Calculated properties

bare Ru(0001), reaction HfI4 → HfI3* + I* at a full inhibitor layer of aniline (bound by aniline → C6H6N* + ½ H2; 1.9 per nm²), 1.57 nm² cell by rev-vdW-DF2//r2SCAN+rVV10 (remark: not checked against measurements; the inhibitors move aside, over an unknown barrier) => ΔEr for forming the adsorbed products from the non-interacting reactants -3.66 eV
Al(CH₃)₂F(a) → Al(CH₃)F(a) + CH₃(a), IrAl(110), Al/Ir termination by optB88-vdW//rev-vdW-DF2 (remark: this method puts whole depositions too far uphill) => reaction energy relative to isolated adsorbed species, without coadsorbate interactions -0.22 eV
the reaction Ti(NH3)F4* → TiF4* + NH3* on N/Ti-terminated TiN(100) by r2SCAN+rVV10//rev-vdW-DF2 (remark: this method puts whole depositions too far uphill) => reaction energy relative to isolated adsorbed species, without coadsorbate interactions 0.26 eV
amorphous Al2O3 with 7.2 OH per nm², reaction O-H* + RuCpEt(CO)2 → O-Ru(C5H5)(CO)2* + C2H6 (RuCpEt(CO)2 = dicarbonyl(cyclopentadienyl)(ethyl)ruthenium), 1.11 nm² cell by HSE06-D3(BJ)//r2SCAN+rVV10 (remark: not checked against measurements; one patch of a glass that a learned potential made; the slab has a lower form) => ΔEr for forming the adsorbed products from the non-interacting reactants -1.07 eV, ΔE_rxn (separated reactants → separated products) -0.84 eV, byproduct desorption energy, E_des 0.23 eV
W(110) + (2×1)-O(3-fold hollow) at θ = 1/2, reaction aniline → C6H6N* + H* (by C-H scission, with the H going to the surface's O), slab cell with a surface area of 1.13 nm² by r2SCAN+rVV10 (remark: not checked against measurements) => ΔEr for forming the adsorbed products from the non-interacting reactants -0.38 eV
decomposition of adsorbed BOC(CH₃)(CHC(CH₃)(O)) to adsorbed acetylacetonate and adsorbed atomic boron on the (321) surface of molybdenum, acac: acetylacetonate by RPBE//rev-vdW-DF2 (remark: not checked against measurements) => reaction energy relative to isolated adsorbed species, without coadsorbate interactions -0.12 eV
reaction Co(iPr-amd)2* → Co(CH3CH(CH3)NC(CH3)NC(CH3)CH3)(iPr-amd)* + H* on Co/Si-terminated CoSi(100), iPr-amd: N,N'-diisopropylacetamidinate by optB88-vdW//rev-vdW-DF2 (remark: this method puts whole depositions too far uphill; close to its periodic image, so may depend on the cell's size) => reaction energy relative to isolated adsorbed species, without coadsorbate interactions 0.47 eV
amorphous MoO₃ surface bearing 4.1 OH groups per square nanometer, a model of the native oxide on Mo metal, reaction O-H* + Hf(NMe2)4 → O-Hf(NMe2)3* + HNMe2 (Hf(NMe2)4 = tetrakis(dimethylamido)hafnium) at a full inhibitor layer of (dimethylamino)trimethylsilane (bound by SiMe3(NMe2) + H* → SiC3H9* + C2H7N; 2.7 per nm²), less one molecule per cell,, slab cell with a surface area of 1.46 nm² by HSE06-D3(BJ)//r2SCAN+rVV10 (remark: not checked against measurements; its electronic state is in doubt; one patch of a glass that a learned potential made) => ΔEr for forming the adsorbed products from the non-interacting reactants -1.59 eV, ΔE_rxn (separated reactants → separated products) -1.45 eV